compound & space group & case & method & remark & result \\
\hline
free-standing HfO$_{2}$ slab (parent phase: monoclinic P21/c, orientation: (111), cation layers: 6) & - & bare, doped with 1 Al for Hf and 1 interstitial H per 49 Å² cell, dopants in the outermost cation layer & r²SCAN+rVV10 & this method missed its lab check & segregation energy from the film's middle (negative if favorable) -1.118 eV per Al \\
splitting of surface-bound SiH$_{2}$I$_{2}$ into adsorbed SiH$_{2}$I and one iodine adatom on the silicon-terminated (112) face of tetragonal MoSi$_{2}$ precovered with 19.4 molybdenum atoms per square nanometer & - & 1.24 nm² cell & harmonic transition-state theory on RPBE//rev-vdW-DF2 & the surface itself rearranges; the layer rearranges into a lower form than its reference; an adsorbed state may be short-lived; the path may rise further; only an estimate, as no saddle converged; may be too fast, as any rise to the separated fragments isn't counted; a reactant or product has no intact minimum; further bonds break past the saddle & log10 of the backward rate constant in s⁻¹ (300 °C, per site at unit coverages) -20.2 \\
GaN(10-10), with one F on each top Ga and one H on each top N & - & Cl atom (bonded to Ga of the surface; accepting an H bond from N) of reacted SiMe3Cl (split into C3H9FSi (with F from the slab, with no bond to the surface) and Cl (on Ga)), coverage 1.01 per nm² & PBEsol ΔSCF on r²SCAN+rVV10 geometries & its lab check passed, but had no case like this; other products may be lower & core-level Cl 2p3/2 binding energy (from the vacuum level of the adsorbate-free surface, calibrated to one measured line) 204.97 eV \\
α-AlF$_{3}$(01$\bar{1}$2) carrying one AlF$_{3}$ adspecies & - & ligand transfer F* + AlCl(CH3)2 → Cl* + AlF(CH3)2, which hands Cl to the added Al atom (originally bonded to 5 F), 1.92 nm² cell & transition-state theory on RPBE//r²SCAN+rVV10 & r2SCAN+rVV10 missed its lab check on barriers; a higher saddle may lie on the way; a more strongly bound state lies off this path; the barrier may be largely the molecule's release from another site; the products lie above the transition state & log10 of the rate constant of crossing the barrier in s⁻¹ (from the adsorbed state, 150 °C) 1.8; log10 of the rate constant of crossing the barrier in s⁻¹ (from the adsorbed state, 250 °C) 4.2; log10 of the rate constant of crossing the barrier in s⁻¹ (from the adsorbed state, 350 °C) 5.8 \\
fluorinated (001) surface of monoclinic HfO$_{2}$ with a bridging F coverage of 7.6 nm⁻² & - & Si atom (in C6H15O3Si; bonded to 3 O, and to O of the surface) of reacted Si(OEt)4 (split into C6H15O3Si (on Hf and O) and C2H5O (on Hf)), coverage 0.95 per nm² & HSE06 ΔSCF on r²SCAN+rVV10 geometries & not checked against measurements; one of several forms of this termination; the surface is metastable, as it has a lower form; other products may be lower & core-level Si 2p3/2 binding-energy shift (relative to Si bonded to 4 O in gaseous Si(OEt)4) 0.94 eV \\
hydroxylated α-cristobalite SiO$_{2}$(101) with 4.9 single silanols per nm² & - & reaction O-WF5* + AlMe3 → O-WMeF4* + AlMe2F (ligand swap with a co-reactant; following O-H* + WF6 → O-WF5* + HF; the grafted W is bonded to one O of the surface), 1.63 nm² cell & HSE06-D3(BJ)//r²SCAN+rVV10 with a ωB97M-V cluster correction & not checked against measurements; a higher saddle may lie on the way; a lower path may exist & activation barrier (from the adsorbed state) 1.02 eV; transition-state energy (relative to the separated reactants) -0.07 eV; reverse barrier (from the adsorbed products) 0.64 eV \\
tetragonal Ta$_{4}$N$_{3}$ & I4/mmm, No. 139 & gallium in an interstitial position ($\mathrm{Ga_{i}}$), vacancy-ordered rock-salt structure & r2SCAN & not checked against measurements; the ideal crystal is unstable in this method & solution energy (against bulk Ga) 4.64 eV \\
reaction Hf(MeCp)2(NH3)* → Hf(MeCp)2(NH2)* + H* on Hf/N-terminated HfN(100) & - & - & harmonic transition-state theory on rev-vdW-DF2 & this method missed its lab check on barriers & log10 of the forward rate constant in s⁻¹ (200 °C) 9.8; log10 of the forward rate constant in s⁻¹ (300 °C) 10.4; log10 of the forward rate constant in s⁻¹ (400 °C) 10.9; log10 of the backward rate constant in s⁻¹ (300 °C, per site at unit coverages) -7.5 \\
indium zinc oxide (amorphous, 1 In per 2 Zn) & - & O atom (bonded to 1 In and 3 Zn; 3.86 Å from the defect) at interstitial H (charge -1; as H on metal; nearest metals In at 1.8 Å, Zn at 1.9 Å, Zn at 2.1 Å, In at 2.9 Å and In at 2.9 Å) & HSE06 on r²SCAN geometries & such values missed their lab check; a learned potential made the glass; usually not the lowest form at this charge & quadrupole coupling C_Q of ¹⁷O -3.18 MHz \\
amorphous oxide with a metal composition of In:Ga:Zn = 3:1:1 & - & In atom (with a share of the trapped electrons; neighbours O at 2.10, 2.12 and 2.21 Å; nearest metal Ga at 2.85 Å; 1.4 Å from the defect) at an O vacancy (charge 0; the missing O was bonded to 1 In and 2 Ga; nearest metals In at 1.4 Å, Ga at 1.8 Å, Ga at 2.3 Å, In at 3.5 Å and In at 3.5 Å) & LAK ΔSCF on r²SCAN geometries & not checked against measurements; a learned potential made the glass; it may ionize in a larger cell & core-level In 3d binding-energy shift (relative to its element's mean in the defect-free film) -0.73 eV \\
alpha-Al2O3 & R-3c & C on O's site, net spin 0 μB at charge +2 and 1 μB at charge +1 & HISS & it has rearranged away from the named sites; a lower electronic state was found; one charge is never the lowest (negative U); such values missed their lab check & relaxation energy (charge +2, from the geometry of charge +1) 2.43 eV; Huang Rhys factor (charge +2, from the geometry of charge +1) 32; effective phonon energy (charge +2, along the +2/+1 configuration coordinate) 73 meV; relaxation energy (charge +1, from the geometry of charge +2) 4.86 eV; Huang Rhys factor (charge +1, from the geometry of charge +2) 84; effective phonon energy (charge +1, along the +2/+1 configuration coordinate) 55 meV \\
Zr-O bond cleavage of cluster Zr(OH)$_{3}$-OZr(OH)$_{3}$ (modelling ZrO$_{2}$) by aqueous oxalic acid & - & 3 further explicit waters, etchant at 1 mol/L, a path on which the metal first binds the new group & ωB97M-V/SMD//B3LYP-D4 & this method missed its lab check; the metal has fewer neighbors than in many solids, so may react far more easily than its film; the metal may hold too few waters; ωB97M-V's barriers on metals are below measured ones; forms with a further bridge, which can be much lower, were left out & gas-phase electronic part of the Gibbs energy barrier at 25 °C -60.2 kJ/mol; continuum solvation part of the Gibbs energy barrier at 25 °C 109.6 kJ/mol; zero-point part of the Gibbs energy barrier at 25 °C -4.4 kJ/mol; thermal enthalpy part of the Gibbs energy barrier at 25 °C -2.7 kJ/mol; entropic (-TΔS) part of the Gibbs energy barrier at 25 °C 8.1 kJ/mol \\
wurtzite BeO & P6$_{3}$mc, No. 186 & fluorine incorporated on the oxygen sublattice ($\mathrm{F_{O}}$), net spin 0 μB at charge +1 and 1 μB at charge 0 & r²SCAN + one-dimensional multiphonon theory with HSE06 coupling & one charge is never the lowest (negative U); from an extrapolated curve; other routes probably dominate; near or past the s-wave limit, so it only shows fast capture; such values missed their lab check badly, and real capture can be far faster & direct multiphonon capture cross-section at 300 K (electron capture at charge +1) 4.5e-14 cm² \\
protonolysis reaction WBr₅ + HN(CH₃)₂ → W(N(CH₃)₂)Br₄ + HBr in the gas phase & - & - & ωB97X-D3(BJ) & - & reaction entropy at 298 K and 1 bar -15.4 J/(mol K); zero-point contribution to the reaction enthalpy -12.9 kJ/mol \\
protolytic elimination of HF from RuO(NH$_{2}$)$_{2}$F$_{2}$ + NH$_{3}$ to form RuO(NH$_{2}$)$_{3}$F in the gas phase & - & - & transition-state theory with Eckart tunneling on r²SCAN-D4//ωB97X-D3(BJ) (ωB97X-V for some structures) & the same calculation in ωB97M-V missed its lab check on rates & log10 of the rate constant in cm³ molecule⁻¹ s⁻¹ (100 °C, high-pressure limit) -16.6; log10 of the rate constant in cm³ molecule⁻¹ s⁻¹ (200 °C, high-pressure limit) -16.0; log10 of the rate constant in cm³ molecule⁻¹ s⁻¹ (300 °C, high-pressure limit) -15.6; log10 of the rate constant in cm³ molecule⁻¹ s⁻¹ (400 °C, high-pressure limit) -15.3 \\
tetragonal Ru$_{2}$Al$_{3}$ & I4/mmm, No. 139 & titanium diffusing by the vacancy mechanism, on Ru's site, paired with a vacancy of Ru, rich limits set by the pure elements or spontaneous vacancies, ignoring other compounds & optB86b-vdW on r²SCAN geometries & the same calculation in r2SCAN missed its lab check; a structure wasn't relaxed in its final electronic state; an upper bound; diffusion in real samples may be far faster & activation energy of diffusion with equilibrium vacancies (Ru-rich) 5.35 eV; activation energy of diffusion with equilibrium vacancies (Al-rich) 3.67 eV \\